Calculated properties

optB88-vdW gives Cd3PAs (No. 187) a N(E) within ~0.2 eV of E_F of 0.122 states/eV per atom.

revPBE gives Zr3Al3C5 (No. 194) a N(E) within ~0.4 eV of E_F of 0.094 states/eV per atom.